DFT results

DFT-r2SCAN predicts that RhCu3Ga3(0001) (P63/m, No. 176) (10.3 Å film) has a calculated energy gap of 0.00 eV.

BLYP predicts that Ni substituting for Rh in AcRhH6 (R-3m) (1 in 4) (remark: doubtful) has a total spin moment per cell of 0.221 μB and a maximum atom-resolved spin moment of 0.062 μB.

DFT-HSE06 gives a Si substitutional on P in GaBPSb (P3m1, No. 156) (1 in 9) (remark: doubtful) a substitution energy E_sub of 1.63 eV.

DFT-PBEsol predicts that SrCuZn3(100) (Cmcm, No. 63) (9.0 Å film) has a surface energy per unit area of 0.89 J/m^2.

DFT-HSE06 predicts that Sr5SnSe6(010) (C2/m, No. 12) (19.6 Å film) has an electron affinity (EA) of 1.57 eV.

DFT-HSE06 predicts that HgGa4P4Se (R3m, No. 160) has a calculated energy gap of 1.64 eV.

BLYP gives a neutral Co monovacancy in AuCoO2 (R-3m, No. 166) (28-atom cell, from the pure elements) (remark: doubtful: it includes the strain energy of another functional's geometry) a defect formation enthalpy ΔHf of 2.93 eV.

r2SCAN+D3(BJ) gives ordered WS1.5Te0.5 (P2/m, No. 10) a formation enthalpy of -0.74 eV per atom.

HISS predicts that the (110) surface of Sr2Ru3O8 (C2/m) (16.2 Å film) (remark: doubtful: this k-mesh is coarse for a metal) has an electron affinity (EA) of 2.66 eV.

DFT-HSE06 predicts that a W substitutional on Hf in tetragonal strontium hafnate (I4/mcm, No. 140) (1 in 6) (remark: doubtful: it includes the strain energy of another functional's geometry) has a substitution energy E_sub of 6.22 eV.

r2SCAN-L predicts that Co3Si (P63/mmc, No. 194) has an average DOS within approximately ±0.4 eV of the Fermi level of 1.220 states/eV per atom.

DFT-r2SCAN predicts that a neutral Cu monovacancy (7-fold site) in Ca3Cu7Ga2 (C2/m, No. 12) (36-atom cell) has an average outward movement of the atoms coordinating the defect site of 0.041 Å and a max. displacement of host atoms of 0.152 Å.

vdW-DF-C09 predicts that a nanosheet of TiSnSe4 (C2/m, No. 12) (2 layers) has an E_vac − EF of 5.99 eV.

DFT (LDA) predicts that U2CrN3(010) (Immm, No. 71) (3.7 Å film) has a surface energy per unit area of 2.61 J/m^2.

r2SCAN+rVV10 predicts that a neutral I interstitial in GeI2 (R-3m) (36-atom cell) has a max. displacement of host atoms of 2.926 Å.

DFT (LDA) predicts that CaZn2Bi2(10-11) (P-3m1, No. 164) (10.4 Å film) (remark: doubtful: it includes the strain energy of another functional's geometry) has a surface energy per unit area of 0.36 J/m^2.

DFT-HSE06 predicts that BaNiGa2(001) (Cmcm, No. 63) (14.1 Å film) has an average DOS within approximately ±0.2 eV of the Fermi level of 0.495 states/eV per atom.

r2SCAN+D3(BJ) gives a nanosheet of WMo2S3Te3 (Cm, No. 8) (2 layers) a mean NN distance of 2.515 Å, a thickness between the outermost atoms of 10.04 Å and an average interlayer spacing of 6.681 Å.

r2SCAN+SOC predicts that BaMgAgGe2 (I-4m2, No. 119) (remark: doubtful: it includes the strain energy of another functional's geometry) has a formation enthalpy of -0.48 eV per atom.

DFT-PBEsol gives Y6NiBr10(010) (P-1, No. 2) (8.1 Å film) an ionisation energy of 3.92 eV.

DFT-PBEsol gives CaHgO2(11-20) (P63/mmc, No. 194) (3.6 Å film) an ionisation energy of 5.59 eV.

r2SCAN+rVV10 gives Te substituting for Cl in K2MgCl2I2 (I4/mmm) (1 in 10) (remark: doubtful: it includes the strain energy of another functional's geometry) a substitution energy E_sub of 3.76 eV.

DFT (LDA) gives ScAlGe (Cmcm) an average DOS within approximately ±0.2 eV of the Fermi level of 0.316 states/eV per atom.

DFT-PBEsol gives Mg2NbIr(110) (F-43m, No. 216) (13.5 Å film) a surface energy per unit area of 1.76 J/m^2.